monoclinic ordered Ge0.125Si0.875 [Pm, #6], As_Si center (site 1 of 7), sublattice concentration 1/28; AM05 (remark: doubtful: it includes the strain energy of another functional's geometry); substitution energy: 0.44 eV